## AlN (F-43m), +1.5% uniaxial strain along [111]
DFT-r2SCAN results
ΔE vs. the undeformed cell: 3.232 meV/atom
σ (uniaxial, tension positive): 6.748 GPa